Simulation summary

crystal & symmetry & experimental value & functional & remark & result \\
\hline
Pt2Fe2NiSi2 & Cm & - & GGA-PBEsol & - & Poisson's ratio (Hill) 0.349; longitudinal sound velocity v_l (polycrystalline) 5.071 km/s; polycrystalline transverse sound velocity 2.442 km/s; Debye characteristic temperature from elastic data 353.3 K \\
RuZn6 & Fm-3m & - & GGA-PBEsol & - & Poisson's ratio (Hill) 0.301; longitudinal sound velocity v_l (polycrystalline) 4.985 km/s; polycrystalline transverse sound velocity 2.661 km/s; Debye characteristic temperature from elastic data 361.4 K \\
CsLiSeO4 & F-43m & - & GGA-PBEsol & - & Poisson's ratio (Hill) 0.327; longitudinal sound velocity v_l (polycrystalline) 3.950 km/s; polycrystalline transverse sound velocity 2.004 km/s; Debye characteristic temperature from elastic data 249.3 K \\
MoPd12 & Im-3 & - & GGA-PBEsol & - & Poisson's ratio (Hill) 0.364; longitudinal sound velocity v_l (polycrystalline) 4.795 km/s; polycrystalline transverse sound velocity 2.215 km/s; Debye characteristic temperature from elastic data 300.5 K \\
HfCrFeAl & F-43m & - & GGA-PBEsol & - & Poisson's ratio (Hill) 0.252; longitudinal sound velocity v_l (polycrystalline) 5.664 km/s; polycrystalline transverse sound velocity 3.260 km/s; Debye characteristic temperature from elastic data 446.6 K \\
α-quartz SiO2 & P3221 & Poisson's ratio 0.078 (α-quartz, single crystal, 298 K, adiabatic, isotropic average from single-crystal data) & GGA-PBEsol & doubtful: two programs disagree under PBEsol & Poisson's ratio (Hill) 0.038 \\
Fe2CoNi5 & Cmmm & - & r²SCAN & - & Poisson's ratio (Hill) 0.281; longitudinal sound velocity v_l (polycrystalline) 6.346 km/s; polycrystalline transverse sound velocity 3.504 km/s; Debye characteristic temperature from elastic data 525.0 K \\
HfZr3N & Pm-3m & - & GGA-PBEsol & - & Poisson's ratio (Hill) 0.270; longitudinal sound velocity v_l (polycrystalline) 5.474 km/s; polycrystalline transverse sound velocity 3.072 km/s; Debye characteristic temperature from elastic data 386.6 K \\
BaAgSn & P213 & - & GGA-PBEsol & - & Poisson's ratio (Hill) 0.392; longitudinal sound velocity v_l (polycrystalline) 2.936 km/s; polycrystalline transverse sound velocity 1.239 km/s; Debye characteristic temperature from elastic data 131.6 K \\
Cs2KIrF6 & Fm-3m & - & GGA-PBEsol & - & Poisson's ratio (Hill) 0.319; longitudinal sound velocity v_l (polycrystalline) 3.314 km/s; polycrystalline transverse sound velocity 1.709 km/s; Debye characteristic temperature from elastic data 215.2 K \\
Ba2UCoO6 & Fm-3m & - & GGA-PBEsol & - & Poisson's ratio (Hill) 0.323; longitudinal sound velocity v_l (polycrystalline) 5.052 km/s; polycrystalline transverse sound velocity 2.582 km/s; Debye characteristic temperature from elastic data 356.2 K \\
Ti3Zn2N & P4132 & - & GGA-PBEsol & - & Poisson's ratio (Hill) 0.244; longitudinal sound velocity v_l (polycrystalline) 6.974 km/s; polycrystalline transverse sound velocity 4.057 km/s; Debye characteristic temperature from elastic data 571.8 K \\
rock-salt CdTe & Fm-3m & CdTe (F-43m): longitudinal speed of sound 3.08 km/s; CdTe (sphalerite, F-43m): Debye temperature 163 K (0 K); CdTe (zincblende, F-43m): Poisson's ratio 0.41, transverse speed of sound 1.7 km/s (300 K) & r²SCAN & - & Poisson's ratio (Hill) 0.317; longitudinal sound velocity v_l (polycrystalline) 3.445 km/s; polycrystalline transverse sound velocity 1.784 km/s; Debye characteristic temperature from elastic data 195.3 K \\
Mg4Zr4Cu3AgIn4 & P-43m & - & PET-OMAD-S (machine-learned potential) & - & Poisson's ratio (Hill) 0.357; longitudinal sound velocity v_l (polycrystalline) 4.284 km/s; polycrystalline transverse sound velocity 2.020 km/s; Debye characteristic temperature from elastic data 254.1 K \\
MnFe2Ni4Ga & Amm2 & - & GGA-PBEsol & - & Poisson's ratio (Hill) 0.321; longitudinal sound velocity v_l (polycrystalline) 5.548 km/s; polycrystalline transverse sound velocity 2.848 km/s; Debye characteristic temperature from elastic data 424.5 K \\
BaGa2O4 & Fd-3m & - & GGA-PBEsol & - & Poisson's ratio (Hill) 0.431; maximum zone-centre vibrational frequency of the computational cell 688.8 cm^-1 \\
Y4Co4InGa & C2 & - & r²SCAN & - & Poisson's ratio (Hill) 0.307; longitudinal sound velocity v_l (polycrystalline) 4.360 km/s; polycrystalline transverse sound velocity 2.300 km/s; Debye characteristic temperature from elastic data 285.7 K \\
Mn2V2Cr3Ru & Pmmm & - & GGA-PBEsol & doubtful & Poisson's ratio (Hill) 0.278; longitudinal sound velocity v_l (polycrystalline) 6.787 km/s; polycrystalline transverse sound velocity 3.763 km/s; Debye characteristic temperature from elastic data 547.9 K \\
Hf3ZrN & Pm-3m & - & HSE & - & Poisson's ratio (Hill) 0.264; longitudinal sound velocity v_l (polycrystalline) 4.689 km/s; polycrystalline transverse sound velocity 2.657 km/s; Debye characteristic temperature from elastic data 332.9 K \\
BaNiSn & P213 & - & GGA-PBEsol & - & Poisson's ratio (Hill) 0.338; longitudinal sound velocity v_l (polycrystalline) 3.447 km/s; polycrystalline transverse sound velocity 1.705 km/s; Debye characteristic temperature from elastic data 190.4 K \\
Sr2CrNbO6 & Fm-3m & - & r²SCAN & not the ground state & Poisson's ratio (Hill) 0.247; longitudinal sound velocity v_l (polycrystalline) 7.676 km/s; polycrystalline transverse sound velocity 4.447 km/s; Debye characteristic temperature from elastic data 636.5 K \\
ZrTaNi4 & F-43m & - & PET-OMat-S (machine-learned potential) & - & Poisson's ratio (Hill) 0.341; longitudinal sound velocity v_l (polycrystalline) 5.130 km/s; polycrystalline transverse sound velocity 2.519 km/s; Debye characteristic temperature from elastic data 354.5 K \\
Cs2KIrH6 & Fm-3m & - & GGA-PBEsol & - & Poisson's ratio (Hill) 0.281; longitudinal sound velocity v_l (polycrystalline) 2.902 km/s; polycrystalline transverse sound velocity 1.600 km/s; Debye characteristic temperature from elastic data 207.9 K \\
Ba2ZrTaO6 & Fm-3m & - & GGA-PBEsol & - & Poisson's ratio (Hill) 0.277; longitudinal sound velocity v_l (polycrystalline) 6.293 km/s; polycrystalline transverse sound velocity 3.493 km/s; Debye characteristic temperature from elastic data 480.1 K \\
Co2Ni3 & C2/m & - & GGA-PBEsol & - & Poisson's ratio (Hill) 0.282; longitudinal sound velocity v_l (polycrystalline) 6.493 km/s; polycrystalline transverse sound velocity 3.578 km/s; Debye characteristic temperature from elastic data 544.0 K \\
Cs2TaBr6 & Fm-3m & - & GGA-PBEsol & - & Poisson's ratio (Hill) 0.262; longitudinal sound velocity v_l (polycrystalline) 2.021 km/s; polycrystalline transverse sound velocity 1.147 km/s; Debye characteristic temperature from elastic data 117.8 K \\
V3Se & Pm-3n & - & r²SCAN & - & Poisson's ratio (Hill) 0.259; longitudinal sound velocity v_l (polycrystalline) 6.784 km/s; polycrystalline transverse sound velocity 3.871 km/s; Debye characteristic temperature from elastic data 544.3 K \\
Ta6SnPb & F4132 & - & SevenNet-0 (machine-learned potential) & - & Poisson's ratio (Hill) 0.393; longitudinal sound velocity v_l (polycrystalline) 3.969 km/s; polycrystalline transverse sound velocity 1.665 km/s; Debye characteristic temperature from elastic data 209.5 K \\
Np2SO & P4/mmm & - & GGA-PBEsol & - & Poisson's ratio (Hill) 0.254; longitudinal sound velocity v_l (polycrystalline) 4.319 km/s; polycrystalline transverse sound velocity 2.479 km/s; Debye characteristic temperature from elastic data 319.5 K \\
Ba4CaTa3O12 & Im-3m & - & HSE12s & - & Poisson's ratio (Hill) 0.277 \\
Rb2CdNiF6 & Fm-3m & - & r²SCAN & not the ground state & Poisson's ratio (Hill) 0.301; longitudinal sound velocity v_l (polycrystalline) 4.958 km/s; polycrystalline transverse sound velocity 2.647 km/s; Debye characteristic temperature from elastic data 355.7 K \\
MnFePt2Ni8 & C2/m & - & r²SCAN & - & Poisson's ratio (Hill) 0.294; longitudinal sound velocity v_l (polycrystalline) 5.489 km/s; polycrystalline transverse sound velocity 2.964 km/s; Debye characteristic temperature from elastic data 432.7 K \\